DFT results

Task: estimate the DFT-LDA result for a (001)-oriented C54 titanium disilicide surface (6.4 Å thick film).
Answer: γ_surf 2.34 J/m2

Task: estimate the PET-OMAD-S (machine-learned potential) result for HgMgZn4S4Se2 (Cm).
Answer: B_0 64 GPa

Q: What does r2SCAN meta-GGA give for As substituting for Ge in Si2SnGe (P-4m2) (1 in 8)?
A: The unit cell dimension a is 4.102 angstrom, the lattice parameter c is 5.777 angstrom, the mean distance between the dopant and its 4 nearest neighbours is 2.483 angstrom and the relative change in mean atomic volume is 0.575 %.

Task: estimate the PET-OMAD-S (machine-learned potential) result for an atomically thin sheet of ordered PbTe0.25Se0.75.
Answer: formation energy from the elements -0.37 eV/atom